r2SCAN gives ScMnGe [I4/mmm] a bulk modulus K of 82 GPa.

rev-vdW-DF2 gives CuC2N3 [Cmcm] (+2% uniaxial strain along [001]) an atomic volume of 13.5 Å^3/atom.

LDA predicts that a sheet of PdNb2Se6 has a near-Fermi-level density of states (DOS, window half-width ≈ 0.2 eV) of 0.218 states/eV per atom.

HSE06 gives LuCrRh6 [P4/mmm, No. 123] a ΔE$_{f}$ of -0.25 eV per atom.

WC gives NaLiHfF$_{6}$ [P312] (remark: doubtful) a hole effective mass (harmonic mean over directions) of 2.473 m₀.

EV93 gives calcium hexafluorosilicate [R$\bar{3}$] (remark: doubtful) a hole effective mass (harmonic mean over directions) of 7.767 m₀.

PET-OMat-S (machine-learned potential) predicts that Mn$_{4}$Pd$_{4}$Pt$_{5}$ [I4/m] has an atomic volume of 15.1 Å^3/atom.

r2SCAN+rVV10 gives InSnO$_{3}$ [P$\bar{3}$1m] (-0.8% biaxial strain in the (0001) plane) a strain-induced change in total energy of 1.470 meV per atom and a half-trace of the in-plane stress tensor (compression negative) of -1.515 GPa.